Relaxed structures from a DFT study of these cases:
- HfCl4 adsorbed on a full inhibitor layer of trimethoxy(propyl)silane (bound by Si(nPr)(OMe)3 + H* → SiC5H13O2* + CH4O; 2.0 per nm²) on amorphous WO3 with 4.1 OH per nm² (a model of tungsten's native oxide)
- the reaction O-H* + HfCl4 → O-HfCl3* + HCl at a full inhibitor layer of trimethoxy(propyl)silane (bound by Si(nPr)(OMe)3 + H* → SiC5H13O2* + CH4O; 2.0 per nm²) on amorphous WO3 with 4.1 OH per nm² (a model of tungsten's native oxide)
- the reaction O-[C5H13O2Si]* + HfCl4 → O-HfCl3* + [C5H13O2Si]Cl at a full inhibitor layer of trimethoxy(propyl)silane (bound by Si(nPr)(OMe)3 + H* → SiC5H13O2* + CH4O; 2.0 per nm²) on amorphous WO3 with 4.1 OH per nm² (a model of tungsten's native oxide)
- HfCl4 adsorbed on a full inhibitor layer of trimethoxy(propyl)silane (bound by Si(nPr)(OMe)3 + H* → SiC5H13O2* + CH4O; 2.0 per nm²), less one molecule per cell, on amorphous WO3 with 4.1 OH per nm² (a model of tungsten's native oxide)
- the reaction O-H* + HfCl4 → O-HfCl3* + HCl at a full inhibitor layer of trimethoxy(propyl)silane (bound by Si(nPr)(OMe)3 + H* → SiC5H13O2* + CH4O; 2.0 per nm²), less one molecule per cell, on amorphous WO3 with 4.1 OH per nm² (a model of tungsten's native oxide)
- the reaction O-[C5H13O2Si]* + HfCl4 → O-HfCl3* + [C5H13O2Si]Cl at a full inhibitor layer of trimethoxy(propyl)silane (bound by Si(nPr)(OMe)3 + H* → SiC5H13O2* + CH4O; 2.0 per nm²), less one molecule per cell, on amorphous WO3 with 4.1 OH per nm² (a model of tungsten's native oxide)

They can include metastable forms and reference structures, such as a clean host or a free molecule. Learned potentials proposed many of the starting structures, and made any amorphous part.

A slab (C15Cl4H42HfO81Si3W24), relaxed in r2SCAN+rVV10 with the first 41 atoms held:
170
Lattice="13 0 0 -6.5 11.2583 0 0 0 30" pbc="T T F"
O 9.265 6.312 6
O 4.03 7.802 6.834
O 5.083 1.396 6.901
O 6.802 7.093 6.995
W 8.525 6.497 7.505
O 9.619 2.319 7.848
W 5.19 7.299 7.954
O -4.59 11.031 8.09
O 8.461 4.839 8.161
O -3.351 7.589 8.39
W 5.209 1.922 8.495
O -0.436 8.037 8.541
O 4.078 3.421 8.591
O 6.772 2.964 8.651
O 0 2.267 8.779
O 4.562 5.848 8.786
O 1.914 5.646 9.039
W 8.707 3.062 9.056
O 5.324 8.605 9.173
O 6.236 0.538 9.312
O -2.498 9.727 9.434
O 3.776 1.086 9.534
O 7.17 6.813 9.628
W -1.751 8.041 9.59
W 3.143 4.679 9.686
W -3.952 10.958 9.659
O -5.116 9.355 10.006
O -2.032 6.262 10.066
O 8.383 1.628 10.191
O 9.856 3.882 10.182
O 2.038 3.284 10.321
W 0.402 2.379 10.408
O 1.269 0.734 10.642
W 6.707 8.163 10.662
O -0.513 4.042 10.75
W 7.045 0.512 11.014
O 11.819 1.503 11.228
O 2.555 7.682 11.188
O 1.342 10.29 11.179
O 3.686 5.254 11.291
O -0.996 8.367 11.286
O 5.667 9.827 11.29
W -1.932 4.947 11.443
O 5.267 7.305 11.613
O -3.471 10.327 11.743
O 5.384 0.183 11.769
O 9.251 5.737 11.986
O 7.739 7.897 12.218
W 5.108 11.233 12.191
O -0.994 6.105 12.431
W 3.589 7.044 12.372
O 7.297 1.632 12.564
O 3.184 1.549 12.73
O 0.584 2.681 12.737
O 3.444 11.005 12.707
O 10.588 3.737 12.782
W 3.876 0.018 12.969
W -0.654 8.177 13.171
W 8.793 6.805 13.349
O -2.695 7.725 13.309
O 1.05 8.793 13.298
O 2.226 6.173 13.504
O 3.643 8.498 13.538
O 6.116 11.227 13.621
O -1.325 9.694 13.734
O 4.558 5.831 13.914
O 7.224 5.864 13.95
O 5.319 0.934 14.232
O 2.585 3.62 14.217
W 6.852 1.808 14.389
W 0.757 3.205 14.398
O 6.171 3.464 14.357
W 2.475 9.813 14.39
O 7.955 0.024 14.482
O 9.69 5.439 14.548
O -3.737 10.659 14.487
O 8.704 2.824 14.613
O -0.736 4.231 14.6
O 11.094 1.876 14.728
W 10.245 3.701 14.698
H -0.766 6.267 14.845
O -0.502 7.2 14.757
W 3.041 5.32 14.977
O 8.371 8.015 14.997
W 6.151 5.263 15.327
O 4.02 10.552 15.271
O 0.565 1.768 15.435
W 11.885 0.498 15.651
O 1.943 8.97 15.799
W -4.552 9.637 15.762
H 3.763 2.125 15.89
O 1.35 4.595 15.895
O 4.444 4.599 15.971
O 6.858 10.536 16.018
O 5.877 6.946 16.102
H 2.39 7.57 16.131
O 2.835 6.674 16.194
H -0.985 10.608 16.231
O 6.905 1.614 16.284
H 0.65 5.091 16.389
O 10.54 3.827 16.535
O 7.22 4.651 16.512
C 3.614 2.062 16.969
O -3.405 9.741 17.025
H 0.527 10.117 17.069
C -0.537 10.301 17.174
O 11.534 0.91 17.263
H 3.374 1.036 17.256
H 2.785 2.71 17.254
O -0.723 5.638 17.253
H 0.278 7.419 17.418
O 4.689 8.821 17.486
H -1.047 9.411 17.531
Si 5.845 7.701 17.552
O 7.321 8.509 17.611
Si 6.167 1.72 17.729
O 4.776 2.519 17.664
Si -1.829 4.564 17.875
H 0.399 2.316 17.999
H 9.235 2.17 18.122
C -0.241 6.721 18.072
O 5.761 0.105 18.162
H 4.241 5.127 18.187
H 2.797 9.21 18.161
H -3.43 6.329 18.418
H 8.58 0.599 18.49
C 3.825 9.295 18.51
H 6.902 10.338 18.539
H 0.974 3.878 18.63
H 8.902 4.735 18.611
H -1.072 7.233 18.561
H 4.048 10.345 18.71
C 0.274 3.052 18.794
O -1.067 3.521 18.845
C 9.794 5.335 18.83
H 0.449 6.354 18.835
C 7.393 9.391 18.77
C 8.683 1.617 18.886
H 6.548 5.807 18.858
C 5.712 6.51 18.963
H -4.562 9.551 19.007
C 7.295 2.264 19.064
H 7.365 3.354 19.1
C 4.393 5.73 19.083
H 3.55 6.427 19.134
H 3.93 8.723 19.435
H 6.902 8.923 19.625
H 0.503 2.582 19.75
H 5.902 7.038 19.905
Cl 3.377 0.886 20.013
H 10.494 1.22 20.006
H 6.863 1.975 20.034
Cl 0.816 9.467 19.954
C 9.471 1.554 20.186
H 5.205 4.097 20.249
Hf -1.222 10.716 20.2
C 4.389 4.82 20.305
C -2.979 5.411 20.346
H 3.461 4.25 20.379
H -2.164 6.106 20.563
Cl -2.489 8.806 20.596
H 9.522 2.535 20.66
H 10.359 4.439 20.711
H 8.399 6.798 20.734
H 8.995 0.867 20.891
H 7.966 5.101 20.96
C 8.767 5.835 21.096
H 4.51 5.395 21.227
Cl 5.955 0.401 22.212
H 8.955 5.931 22.167

A slab (C15Cl4H42HfO81Si3W24), relaxed in r2SCAN+rVV10 with the first 41 atoms held:
170
Lattice="13 0 0 -6.5 11.2583 0 0 0 30" pbc="T T F"
O 9.265 6.312 6
O 4.03 7.802 6.834
O 5.083 1.396 6.901
O 6.802 7.093 6.995
W 8.525 6.497 7.505
O 9.619 2.319 7.848
W 5.19 7.299 7.954
O -4.59 11.031 8.09
O 8.461 4.839 8.161
O -3.351 7.589 8.39
W 5.209 1.922 8.495
O -0.436 8.037 8.541
O 4.078 3.421 8.591
O 6.772 2.964 8.651
O 0 2.267 8.779
O 4.562 5.848 8.786
O 1.914 5.646 9.039
W 8.707 3.062 9.056
O 5.324 8.605 9.173
O 6.236 0.538 9.312
O -2.498 9.727 9.434
O 3.776 1.086 9.534
O 7.17 6.813 9.628
W -1.751 8.041 9.59
W 3.143 4.679 9.686
W -3.952 10.958 9.659
O -5.116 9.355 10.006
O -2.032 6.262 10.066
O 8.383 1.628 10.191
O 9.856 3.882 10.182
O 2.038 3.284 10.321
W 0.402 2.379 10.408
O 1.269 0.734 10.642
W 6.707 8.163 10.662
O -0.513 4.042 10.75
W 7.045 0.512 11.014
O 11.819 1.503 11.228
O 2.555 7.682 11.188
O 1.342 10.29 11.179
O 3.686 5.254 11.291
O -0.996 8.367 11.286
O 5.667 9.828 11.292
W -1.931 4.948 11.443
O 5.262 7.303 11.617
O 5.387 0.185 11.766
O -3.472 10.343 11.758
O 9.239 5.733 11.994
O 7.732 7.897 12.216
W 5.101 11.233 12.19
O -1.001 6.109 12.432
W 3.579 7.038 12.377
O 7.297 1.643 12.551
O 3.203 1.594 12.656
O 3.436 11.005 12.699
O 0.586 2.683 12.754
O 10.603 3.746 12.785
W 3.881 0.068 12.955
W -0.677 8.186 13.173
O -2.708 7.734 13.31
O 1.035 8.795 13.287
W 8.784 6.804 13.352
O 2.243 6.124 13.506
O 3.631 8.492 13.536
O 6.102 11.231 13.626
O -1.339 9.709 13.727
O 4.572 5.82 13.957
O 7.223 5.914 14.014
O 5.305 0.985 14.232
O 6.19 3.517 14.326
O 2.6 3.57 14.253
W 6.849 1.855 14.369
W 0.763 3.186 14.421
W 2.44 9.812 14.372
O 7.921 0.022 14.475
O 9.7 5.458 14.549
O -3.73 10.76 14.498
O 8.715 2.848 14.567
O -0.729 4.225 14.626
O 11.085 1.889 14.741
W 10.251 3.719 14.701
H -0.736 6.255 14.822
O -0.514 7.201 14.754
W 3.068 5.277 14.991
O -4.646 8.067 14.985
O 3.986 10.574 15.265
O 0.557 1.74 15.443
W 6.153 5.272 15.386
W 11.854 0.495 15.65
W -4.577 9.699 15.707
O 1.954 8.943 15.775
O 1.365 4.56 15.919
O 4.459 4.54 16.021
O 6.797 10.49 16.018
H 2.43 7.569 16.085
O 6.955 1.733 16.242
O 2.832 6.65 16.174
O 5.827 6.921 16.198
H -1.033 10.552 16.175
H 0.667 5.047 16.42
O 10.494 3.847 16.547
O 7.253 4.65 16.529
H -0.225 9.043 16.601
H 4.597 1.493 16.654
C -0.581 9.99 16.997
O -3.534 9.748 17.054
O 11.525 0.911 17.269
O -0.713 5.592 17.314
O 4.521 8.829 17.441
H 0.616 7.123 17.64
Si 5.687 7.719 17.625
O 0.531 10.692 17.56
Si 7.039 1.039 17.716
C 4.371 1.578 17.715
O 7.161 8.48 17.772
H -1.328 9.815 17.768
H 3.879 2.53 17.901
H 0.257 2.704 17.933
Si -1.95 4.635 17.888
H 3.749 0.742 18.032
H 9.383 1.311 18.095
H 2.685 9.465 18.099
H -3.376 6.573 18.173
C -0.194 6.625 18.172
H -0.969 7.357 18.402
O 5.616 1.559 18.487
H 8.749 5.109 18.516
C 3.714 9.409 18.459
H 3.933 5.051 18.639
H 3.217 6.637 18.628
H 6.711 10.348 18.588
C 8.499 1.539 18.704
C 9.707 5.608 18.694
H 4.069 10.42 18.667
H 8.494 2.626 18.83
C -0.026 3.037 18.935
C 7.237 9.428 18.857
O -1.337 3.591 18.963
H -4.715 9.644 19.043
H 6.112 5.828 19.095
H 0.196 6.2 19.101
C 5.357 6.618 19.069
C 3.94 6.013 19.161
H 0.705 3.769 19.289
H 3.741 8.826 19.385
H -0.011 2.176 19.602
H 6.798 9.01 19.766
H 2.082 11.014 19.934
H 5.547 7.214 19.971
C 8.639 0.84 20.06
H 10.785 1.009 20.173
C -3.079 5.825 20.201
H -3.974 7.787 20.337
H -2.065 6.188 20.397
Cl -1.183 10.498 20.444
Cl 6.541 3.616 20.545
C 3.48 5.835 20.602
H 7.896 6.458 20.629
H 7.792 1.091 20.725
Cl 3.075 2.202 20.707
H 9.849 4.859 20.709
H 2.495 5.366 20.654
C 9.912 1.24 20.789
Hf 5.311 1.592 20.766
C 8.919 6.802 20.796
H 9.929 2.315 20.977
H 3.414 6.803 21.107
H 4.176 5.213 21.166
H 10.007 0.72 21.743
H -3.936 6.915 21.871
Cl 5.743 1.429 23.046

A slab (C15Cl4H42HfO81Si3W24), relaxed in r2SCAN+rVV10 with the first 41 atoms held:
170
Lattice="13 0 0 -6.5 11.2583 0 0 0 30" pbc="T T F"
O 9.265 6.312 6
O 4.03 7.802 6.834
O 5.083 1.396 6.901
O 6.802 7.093 6.995
W 8.525 6.497 7.505
O 9.619 2.319 7.848
W 5.19 7.299 7.954
O -4.59 11.031 8.09
O 8.461 4.839 8.161
O -3.351 7.589 8.39
W 5.209 1.922 8.495
O -0.436 8.037 8.541
O 4.078 3.421 8.591
O 6.772 2.964 8.651
O 0 2.267 8.779
O 4.562 5.848 8.786
O 1.914 5.646 9.039
W 8.707 3.062 9.056
O 5.324 8.605 9.173
O 6.236 0.538 9.312
O -2.498 9.727 9.434
O 3.776 1.086 9.534
O 7.17 6.813 9.628
W -1.751 8.041 9.59
W 3.143 4.679 9.686
W -3.952 10.958 9.659
O -5.116 9.355 10.006
O -2.032 6.262 10.066
O 8.383 1.628 10.191
O 9.856 3.882 10.182
O 2.038 3.284 10.321
W 0.402 2.379 10.408
O 1.269 0.734 10.642
W 6.707 8.163 10.662
O -0.513 4.042 10.75
W 7.045 0.512 11.014
O 11.819 1.503 11.228
O 2.555 7.682 11.188
O 1.342 10.29 11.179
O 3.686 5.254 11.291
O -0.996 8.367 11.286
O 5.667 9.826 11.292
W -1.932 4.947 11.444
O 5.267 7.305 11.613
O -3.469 10.328 11.741
O 5.385 0.182 11.77
O 9.251 5.735 11.985
O 7.738 7.896 12.218
W 5.108 11.233 12.192
O -0.993 6.104 12.43
W 3.589 7.044 12.372
O 7.298 1.632 12.565
O 3.184 1.548 12.732
O 0.585 2.682 12.737
O 3.444 11.009 12.708
O 10.59 3.736 12.784
W 3.874 0.017 12.971
W -0.653 8.18 13.171
W 8.795 6.805 13.348
O -2.695 7.726 13.303
O 1.05 8.798 13.295
O 2.227 6.177 13.508
O 3.643 8.501 13.537
O 6.114 11.23 13.623
O -1.325 9.694 13.739
O 4.559 5.832 13.914
O 7.225 5.864 13.948
O 5.318 0.934 14.234
O 2.587 3.623 14.216
W 6.852 1.807 14.389
W 0.76 3.205 14.398
O 6.173 3.465 14.355
W 2.476 9.816 14.39
O 7.956 0.027 14.485
O 9.692 5.441 14.545
O -3.741 10.656 14.482
O 8.705 2.828 14.615
O -0.731 4.234 14.6
O 11.094 1.878 14.741
W 10.246 3.702 14.699
H -0.752 6.259 14.83
O -0.501 7.197 14.753
W 3.045 5.32 14.978
O -4.626 8.014 14.994
W 6.156 5.262 15.325
O 4.021 10.551 15.274
O 0.567 1.768 15.435
W 11.888 0.497 15.659
O 1.941 8.967 15.794
W -4.548 9.634 15.763
H 3.764 2.134 15.905
O 1.357 4.592 15.9
O 4.448 4.599 15.97
O 6.864 10.539 16.02
O 5.883 6.944 16.102
H 2.388 7.565 16.12
O 2.841 6.676 16.197
O 6.905 1.62 16.284
H -0.94 10.605 16.26
H 0.661 5.087 16.4
O 10.542 3.841 16.536
O 7.227 4.652 16.509
C 3.62 2.069 16.985
O -3.39 9.742 17.016
H 0.558 10.117 17.125
C -0.507 10.308 17.213
O 11.535 0.904 17.271
H 3.386 1.042 17.272
H 2.791 2.714 17.275
O -0.714 5.646 17.262
H 0.294 7.424 17.427
O 4.732 8.849 17.51
Si 5.863 7.701 17.552
O 7.345 8.502 17.598
H -1.028 9.425 17.575
Si 6.179 1.738 17.735
O 4.784 2.53 17.674
H 0.4 2.484 17.861
Si -1.838 4.586 17.877
H 9.253 2.172 18.105
C -0.23 6.728 18.08
O 5.783 0.125 18.185
H 4.26 5.123 18.184
H 2.79 8.81 18.198
H -3.425 6.372 18.392
H 8.574 0.615 18.49
C 3.765 9.196 18.492
H 7.005 10.339 18.544
H 8.888 4.788 18.591
H -1.059 7.245 18.568
H 3.716 10.284 18.555
C 0.233 3.041 18.785
H 0.958 3.859 18.846
C 9.785 5.379 18.813
H 0.458 6.359 18.846
C 7.443 9.365 18.771
C 8.696 1.634 18.876
O -1.098 3.538 18.858
H 6.561 5.808 18.865
C 5.724 6.512 18.963
H -4.509 9.467 19.027
C 7.317 2.301 19.054
H 7.396 3.391 19.064
C 4.404 5.732 19.077
H 3.56 6.428 19.118
H 4.019 8.798 19.479
H 0.388 2.371 19.63
H 6.91 8.917 19.609
H 5.908 7.042 19.905
Cl 3.389 0.888 20.026
H 10.498 1.189 19.99
H 6.889 2.036 20.032
Cl 0.87 9.53 19.993
C 9.491 1.568 20.171
Hf -1.183 10.757 20.234
H 5.21 4.11 20.268
C 4.387 4.828 20.304
C -2.996 5.464 20.33
H 3.462 4.252 20.363
H -2.17 6.147 20.546
H 9.585 2.558 20.622
H 10.323 4.491 20.706
H 8.399 6.877 20.689
Cl -2.421 8.835 20.661
H 8.994 0.916 20.894
H 7.945 5.191 20.948
C 8.754 5.917 21.07
H 4.488 5.407 21.225
H 8.943 6.031 22.139
Cl 5.986 0.481 22.229

A slab (C15H42O81Si3W24), relaxed in r2SCAN+rVV10 with the first 41 atoms held:
165
Lattice="13 0 0 -6.5 11.2583 0 0 0 30" pbc="T T F"
O 9.265 6.312 6
O 4.03 7.802 6.834
O 5.083 1.396 6.901
O 6.802 7.093 6.995
W 8.525 6.497 7.505
O 9.619 2.319 7.848
W 5.19 7.299 7.954
O -4.59 11.031 8.09
O 8.461 4.839 8.161
O -3.351 7.589 8.39
W 5.209 1.922 8.495
O -0.436 8.037 8.541
O 4.078 3.421 8.591
O 6.772 2.964 8.651
O 0 2.267 8.779
O 4.562 5.848 8.786
O 1.914 5.646 9.039
W 8.707 3.062 9.056
O 5.324 8.605 9.173
O 6.236 0.538 9.312
O -2.498 9.727 9.434
O 3.776 1.086 9.534
O 7.17 6.813 9.628
W -1.751 8.041 9.59
W 3.143 4.679 9.686
W -3.952 10.958 9.659
O -5.116 9.355 10.006
O -2.032 6.262 10.066
O 8.383 1.628 10.191
O 9.856 3.882 10.182
O 2.038 3.284 10.321
W 0.402 2.379 10.408
O 1.269 0.734 10.642
W 6.707 8.163 10.662
O -0.513 4.042 10.75
W 7.045 0.512 11.014
O 11.819 1.503 11.228
O 2.555 7.682 11.188
O 1.342 10.29 11.179
O 3.686 5.254 11.291
O -0.996 8.367 11.286
O 5.667 9.83 11.295
W -1.932 4.948 11.439
O 5.264 7.305 11.616
O 5.376 0.18 11.751
O -3.484 10.337 11.761
O 9.242 5.734 11.99
O 7.738 7.896 12.212
W 5.104 11.233 12.197
O -1.004 6.105 12.434
W 3.584 7.038 12.374
O 3.201 1.596 12.642
O 7.3 1.612 12.56
O 0.585 2.659 12.746
O 3.442 10.999 12.716
O 10.589 3.737 12.779
W 3.882 0.073 12.944
W -0.672 8.192 13.171
W 8.785 6.803 13.35
O -2.705 7.729 13.32
O 1.041 8.797 13.296
O 2.229 6.131 13.496
O 3.632 8.485 13.543
O 6.106 11.223 13.633
O -1.338 9.711 13.722
O 4.559 5.821 13.929
O 7.216 5.91 13.992
O 5.299 0.975 14.219
O 2.589 3.564 14.238
O 6.19 3.501 14.311
W 6.842 1.831 14.399
W 0.757 3.164 14.413
W 2.447 9.802 14.384
O 7.934 0.014 14.496
O 9.691 5.448 14.547
O -3.711 10.775 14.512
O 8.71 2.834 14.582
O -0.734 4.198 14.605
O 11.074 1.869 14.75
W 10.244 3.706 14.687
O -0.51 7.218 14.756
H -0.782 6.29 14.858
W 3.051 5.275 14.968
O 8.331 8.067 14.968
O 3.998 10.544 15.286
O 0.558 1.72 15.445
W 6.145 5.25 15.351
W 11.849 0.484 15.663
W -4.589 9.702 15.684
O 1.95 8.944 15.795
O 1.348 4.557 15.897
O 4.445 4.529 15.968
O 6.778 10.449 16.033
H 2.434 7.543 16.109
H 3.723 1.896 16.215
O 2.822 6.623 16.19
O 5.789 6.894 16.177
O 6.911 1.717 16.257
H -1.436 10.778 16.278
H 0.652 5.081 16.359
O 10.522 3.845 16.534
O 7.241 4.65 16.512
H 0.161 10.026 16.459
C -0.74 10.331 16.99
O -3.612 9.694 17.078
O -0.764 5.71 17.161
O 11.532 0.896 17.284
C 3.657 1.96 17.307
H 0.293 7.463 17.254
H -1.22 9.46 17.426
H 2.897 2.702 17.558
O 4.452 8.687 17.554
H 3.358 0.986 17.709
Si 5.646 7.594 17.652
Si 6.292 1.566 17.792
Si -1.893 4.686 17.823
O 7.097 8.368 17.844
O 4.888 2.383 17.876
H 0.274 2.568 17.883
C -0.301 6.839 17.919
O -0.408 11.23 18.047
H 9.352 2.193 18.116
H -3.644 6.369 18.09
H 3.902 5.051 18.187
H -1.147 7.422 18.286
H 2.644 9.268 18.32
H 8.822 0.617 18.629
C 3.696 9.25 18.614
H 6.758 10.276 18.603
H 0.915 4.001 18.724
H 8.885 4.798 18.658
C 9.711 5.52 18.689
C 0.174 3.196 18.77
H 0.31 6.511 18.766
H 4.028 10.275 18.796
C 8.854 1.668 18.935
O -1.141 3.725 18.888
H 6.217 5.612 18.893
C 7.174 9.316 18.917
C 5.413 6.351 19.009
C 7.425 2.201 19.09
H 7.407 3.295 19.12
C 4.062 5.63 19.098
H 3.248 6.362 19.143
H -4.779 9.442 19.184
H 3.795 8.673 19.539
H 0.368 2.587 19.653
H 6.624 8.963 19.796
H 6.999 1.861 20.043
H 5.624 6.848 19.965
H 10.699 1.451 20.056
C -3.028 5.943 20.141
C 9.673 1.789 20.212
H 4.773 3.935 20.233
H -2.327 6.783 20.167
C 3.996 4.699 20.301
H 8.178 7.139 20.33
H 3.034 4.184 20.358
H 9.72 2.827 20.551
H -2.539 5.126 20.678
H 8 5.484 20.907
C 8.688 6.332 20.861
H 9.226 1.196 21.014
H 4.138 5.248 21.236
H 8.883 6.664 21.882

A slab (C15Cl4H42HfO81Si3W24), relaxed in r2SCAN+rVV10 with the first 41 atoms held:
170
Lattice="13 0 0 -6.5 11.2583 0 0 0 30" pbc="T T F"
O 9.265 6.312 6
O 4.03 7.802 6.834
O 5.083 1.396 6.901
O 6.802 7.093 6.995
W 8.525 6.497 7.505
O 9.619 2.319 7.848
W 5.19 7.299 7.954
O -4.59 11.031 8.09
O 8.461 4.839 8.161
O -3.351 7.589 8.39
W 5.209 1.922 8.495
O -0.436 8.037 8.541
O 4.078 3.421 8.591
O 6.772 2.964 8.651
O 0 2.267 8.779
O 4.562 5.848 8.786
O 1.914 5.646 9.039
W 8.707 3.062 9.056
O 5.324 8.605 9.173
O 6.236 0.538 9.312
O -2.498 9.727 9.434
O 3.776 1.086 9.534
O 7.17 6.813 9.628
W -1.751 8.041 9.59
W 3.143 4.679 9.686
W -3.952 10.958 9.659
O -5.116 9.355 10.006
O -2.032 6.262 10.066
O 8.383 1.628 10.191
O 9.856 3.882 10.182
O 2.038 3.284 10.321
W 0.402 2.379 10.408
O 1.269 0.734 10.642
W 6.707 8.163 10.662
O -0.513 4.042 10.75
W 7.045 0.512 11.014
O 11.819 1.503 11.228
O 2.555 7.682 11.188
O 1.342 10.29 11.179
O 3.686 5.254 11.291
O -0.996 8.367 11.286
O 5.657 9.848 11.304
W -1.928 4.947 11.449
O 5.274 7.299 11.621
O 5.363 0.187 11.721
O -3.503 10.379 11.746
O 9.237 5.753 11.992
O 7.758 7.91 12.2
W 5.115 11.241 12.227
O -1.001 6.104 12.445
W 3.579 7.03 12.371
O 7.28 1.59 12.553
O 3.22 1.693 12.55
O 10.595 3.736 12.762
O 3.45 10.982 12.764
W 3.862 0.161 12.896
O 0.609 2.808 12.871
W -0.69 8.199 13.178
O 1.039 8.797 13.321
W 8.771 6.808 13.353
O -2.688 7.689 13.391
O 2.291 6.131 13.537
O 3.652 8.496 13.51
O 6.148 11.195 13.64
O -1.381 9.724 13.671
O 4.601 5.88 14.018
O 7.198 5.957 13.998
O 5.261 0.984 14.188
O 6.187 3.503 14.279
W 2.458 9.796 14.347
W 6.822 1.82 14.394
O -3.799 10.933 14.425
O 8.657 2.749 14.47
W 0.733 3.265 14.546
O 2.614 3.577 14.528
O 9.621 5.389 14.547
O 1.417 11.242 14.494
O 11.029 1.798 14.637
W 10.17 3.652 14.681
O -0.868 4.138 14.751
O -0.494 7.259 14.777
O -4.711 8.192 14.906
W 3.127 5.344 15.074
H -0.976 6.46 15.053
O 4.005 10.495 15.298
W 6.199 5.197 15.372
O 0.496 1.772 15.493
W -4.637 9.837 15.601
W 11.8 0.508 15.665
O 1.245 4.917 15.761
O 2.049 8.897 15.793
O 4.539 4.513 16.029
O 6.724 10.479 16.116
H -1.436 10.745 16.098
O 6.862 1.71 16.239
H 0.618 5.516 16.198
H -2.496 7.566 16.198
O 5.923 6.83 16.309
O 7.375 4.586 16.447
O 3.062 6.62 16.378
H 3.686 2.012 16.486
O 10.231 3.568 16.536
H 0.2 10.169 16.475
O -1.67 5.844 16.92
O -3.602 9.863 16.946
C -0.788 10.367 16.887
H -3.64 6.529 17.068
C -2.612 6.902 17.052
O 11.379 0.973 17.242
H -1.198 9.44 17.271
C 3.71 2.188 17.568
O -0.383 3.759 17.728
Si -1.867 4.398 17.659
Hf 2.58 8.066 17.725
Si 6.296 1.565 17.809
H 3.038 3.015 17.8
Si 6.095 7.324 17.846
O 7.472 8.203 17.923
O 5.796 0.03 17.967
O 5.015 2.552 18.005
H -2.405 7.474 17.955
H 3.369 1.287 18.086
H 0.635 2.017 18.085
Cl 0.371 7.404 18.055
O 4.831 8.441 18.062
Cl 2.342 10.365 18.28
H 8.569 1.819 18.597
C 0.172 2.827 18.65
H 7.021 5.366 18.722
H 5.3 5.231 18.807
H -3.831 8.895 18.823
H 5.957 10.04 18.778
C 7.588 2.059 19.02
H 9.18 4.752 18.986
C 6.124 5.917 19.043
H 7.552 3.148 19.122
C -4.708 8.315 19.093
C 5.204 9.352 19.157
H -0.591 2.401 19.305
H 0.929 3.326 19.253
C 10.214 4.503 19.256
H 8.597 7.328 19.443
H 4.321 9.894 19.466
H 10.152 3.499 19.692
H -2.217 6.505 19.873
Cl 2.938 7.087 19.931
H 7.762 8.835 19.893
H 5.58 8.768 19.997
H -0.111 5.213 20.066
H 7.261 0.315 20.253
C -2.252 5.499 20.3
C 7.418 1.387 20.391
H 2.927 4.973 20.542
C 6.193 6.143 20.563
H 9.525 1.201 20.834
C -0.873 5.154 20.846
H 6.878 6.956 20.814
H 6.512 1.768 20.873
H 5.212 6.448 20.926
Cl 3.045 3.758 20.991
H 5.989 4.045 21.048
H 7.661 4.612 21.002
H -2.967 5.546 21.129
C 8.62 1.601 21.301
H -0.852 4.147 21.269
C 6.643 4.884 21.291
H 8.788 2.662 21.502
H -0.581 5.853 21.631
H 8.49 1.097 22.261
H 6.626 5.023 22.374
